According to r2SCAN, the (100) facet of calcium silver vanadium oxide (Ca$_{7}$AgV$_{8}$O$_{16}$) (space group C2) has an E$_{surf}$ of 0.99 J/m2.
At the r2SCAN, against HSE06's band edges level, Mg$_{i}$ in Bi$_{2}$O$_{2}$(SO$_{4}$) (space group C2/c) shows a donor level below the CBM of 1.05 eV and a depth of the defect's deepest level from the nearer band edge of 1.05 eV.
At the r2SCAN level, the (001) facet of CaCu$_{6}$In$_{6}$ intermetallic (space group Immm) shows an E$_{surf}$ of 0.91 J/m2.
At the r2SCAN level, distrontium stannate (space group Cmce) shows a V/N of 14.9 Å³ per atom.